Computed values

With ωB97M-V/SMD//B3LYP-D4, we obtain for the Sb-O bond cleavage of Sb(OH)$_{2}$-OSb(OH)$_{2}$ by aqueous H$_{3}$PO$_{4}$, with Sb(OH)$_{2}$-OSb(OH)$_{2}$ modelling the native oxide of an III-V compound containing Sb (explicit solvation by 3 further H2O, 1 mol dm⁻³ etchant, by an associative mechanism) (remark: this method missed its lab check) a free energy of the pre-reaction complex with respect to the isolated reactants at 25 °C of 5.4 kJ/mol.
Calculations on the ligand transfer F* + AlCl(CH3)2 → Cl* + AlF(CH3)2, which hands Cl to a top In atom (originally bonded to 6 F; already with 1 Cl in place of as many F) on InF3(01-12) (1.17 nm² cell) with RPBE//r²SCAN+rVV10 (remark: r2SCAN+rVV10 missed its lab check on barriers; a barrierless path may exist; a higher saddle may lie on the way; a lower path may exist; other bonds change too; the barrier may be largely the molecule's release from another site) yield an activation energy from the adsorbed state of 1.89 eV, a saddle-point energy relative to the separated reactants of 0.71 eV and a reverse activation energy from an intermediate of 2.07 eV.
With a mean-field microkinetic model on optB88-vdW//rev-vdW-DF2 (worse than guessing on published processes), we obtain for the thermal IrCp(C4H6) + O$_{2}$ + H$_{2}$ three-pulse ALD cycle depositing Ir on Ir(100) (doses: 10 Pa for 2 s then 100 Pa for 10 s then 100 Pa for 10 s, with 5 s purges) (remark: this model missed its lab check; the model has no sink for the precursor's carbon, so any that stays limits growth; etching; that may be false, as this functional puts deposition too far uphill; the outcome rests on a by-product's vapour pressure, which is very unsure; etching may be this functional's error) a net growth per cycle (GPC) of Ir at 400 °C of -0.38 atoms/nm².
Calculations on a C-on-Si antisite adjacent to vanadium incorporated on the Si sublattice in 4H-silicon carbide (P6$_{3}$mc, no. 186) (4H polytype, charge +1, Cs symmetry, local vibrational mode: the 3rd highest of 6 found about its light atoms, in a phonon gap) with HSE06 at r²SCAN's lattice (remark: its lab check passed, but had no case like this; the defect has a further local mode, which wasn't calculated) yield a harmonic frequency ω of 729 cm^-1.
With HSE06 on r²SCAN geometries, we obtain for a Ga atom (bonded to 5 O; 3.40 Å from the defect) at an O vacancy holding one H (charge -1; as H on metal; the missing O was bonded to 2 In and 2 Zn; nearest metals In at 2.0 Å, Zn at 2.0 Å, In at 2.1 Å, Zn at 2.3 Å and Ga at 3.4 Å) in amorphous 2:1:2 indium-gallium-zinc oxide (remark: such values missed their lab check; a learned potential made the glass; it may ionize in a larger cell; metals trap two of the electrons, and in HSE06 such forms are almost never as stable as charge +1) a ⁷¹Ga quadrupole coupling constant (C_Q) of -15.3 MHz.
Calculations on an O vacancy in the near-interface region of SiO$_{2}$ on polar-face 4H-SiC (3.1 Å into the amorphous SiO2 from interface 1, the Si face, (0001), of 4H-SiC against SiO2, total charge 0, reaction: Si-Si + NH3 → Si-NH2 + H-Si) with DFT-r2SCAN (remark: one path at one site in one model; the bonds that change differ from those named; an end point may not be fully relaxed; the reactants have a lower arrangement; not checked against measurements) yield an initial-state energy relative to the isolated neutral site and gas-phase NH$_{3}$ of 0.66 eV.
With HSE06 ΔSCF on r²SCAN+rVV10 geometries, we obtain for an N atom (in C12H33N4Zr; bonded to 2 C and Zr, and to Ga of the surface) of reacted Zr(NEtMe)4 (turned into C12H33N4Zr (with H from the slab, on Ga and O)) on amorphous InGaZnO4 with 6.9 OH per nm² (coverage 0.43 per nm²) (remark: its lab check passed, but had no case like this; one small patch, and a learned potential made the glass; the surface is metastable, as it has a lower form; other products may be lower) a N 1s core-level binding energy (CLBE, from the surface's pre-adsorption vacuum level, aligned to one measured peak) of 403.11 eV.
With rev-vdW-DF2 in Quantum ESPRESSO on VASP's geometries, we obtain for a parallel-aligned GaSe homobilayer halfway along the AbbA BccB to AbbA CaaC switching pathway (biaxial strain of +2%, stacking sequence read from the bottom up, capital letters denote anions) (remark: not checked against measurements; sensitive to the choice of valence shells) a ΔE vs. AbbA BccB stacking of 14.53 meV per unit cell.